At the r²SCAN on PBEsol geometries level, non-crystalline CaSi (melt-quenched) (remark: a learned potential made the glass) shows a density of states at the Fermi level of 0.29 states/(eV atom) and an energy above the Cmcm crystal of 0.208 eV/atom.